First-principles data

- bare TiN(100) versus amorphous SiO2 with 4.1 OH per nm², initial uptake of bis(ethylbenzene)molybdenum after the inhibitor bis(dimethylamino)dimethylsilane (100 Pa; a layer with a one-molecule gap in each cell wherever it stays), precursor at 10 Pa: transition-state theory on optB88-vdW//r2SCAN+rVV10 (no better than guessing on published processes) (remark: r2SCAN+rVV10 missed its lab check on sticking probabilities; first steps on ideal surfaces, not a film's selectivity; one patch of a glass that a learned potential made; the slab has a lower form; this approach missed its lab check on selectivity; uptake on SiO2 is rough; uptake on TiN(100) is rough) log10 of the uptake rate ratio, TiN(100) versus SiO<sub>2</sub>, 150 °C 21.1, log10 of the uptake rate ratio, TiN(100) versus SiO<sub>2</sub>, 250 °C 18.2, log10 of the uptake rate ratio, TiN(100) versus SiO<sub>2</sub>, 350 °C 12.4